DFT results

r²SCAN predicts that lithium in an interstitial position in monoclinic HfO<sub>2</sub> (#14) (charge +1, C1 symmetry, atom: the defect's Li, with 5 O and 2 Hf as neighbours) has a single-atom (Einstein) wavenumber (stiffest axis, with all other atoms held) of 704 cm-1, a single-atom (Einstein) wavenumber (middle axis, with all other atoms held) of 507 cm-1 and a single-atom (Einstein) wavenumber (softest axis, with all other atoms held) of 250 cm-1.
r²SCAN gives a complex of chlorine in an interstitial position and a substitutional carbon dopant in diamond cubic Si (#227) (charge +1, C1 symmetry, atom: the defect's C, with 4 Si as neighbours) a single-atom (Einstein) wavenumber (stiffest axis, with all other atoms held) of 612 cm-1, a single-atom (Einstein) wavenumber (middle axis, with all other atoms held) of 546 cm-1 and a single-atom (Einstein) wavenumber (softest axis, with all other atoms held) of 534 cm-1.
r²SCAN predicts that a complex of copper in an interstitial position and aluminum on the silicon site in α-quartz SiO<sub>2</sub> (charge 0, C1 symmetry, atom: the defect's Al, with 4 O as neighbours) has a single-atom (Einstein) wavenumber (stiffest axis, with all other atoms held) of 635 cm-1, a single-atom (Einstein) wavenumber (middle axis, with all other atoms held) of 554 cm-1 and a single-atom (Einstein) wavenumber (softest axis, with all other atoms held) of 463 cm-1.
RPBE at r2SCAN's lattice gives a complex of titanium on the silicon site and oxygen on the carbon site in 4H-SiC (#186) (4H polytype, charge 0, Cs symmetry, atom: the defect's O, with 2 Si and 1 Ti as neighbours) (remark: the ground state's spin is unsure) a single-atom (Einstein) wavenumber (stiffest axis, with all other atoms held) of 711 cm-1.